Calculated properties

Within ωB97M-V//ωB97X-D3(BJ), the gas-phase dissociation SiH2(NsBu2)⁺ → SiH(NsBu2)⁺ + H (remark: not checked against measurements) is found to have a ΔE_diss(0 K) of 3.80 eV.
Within ωB97M-V//ωB97X-D3(BJ), the gas-phase dissociation AlCl2(NMe3)⁺ → AlCl2 + NMe3⁺ (remark: not checked against measurements) is found to have a ΔE_diss(0 K) of 3.44 eV.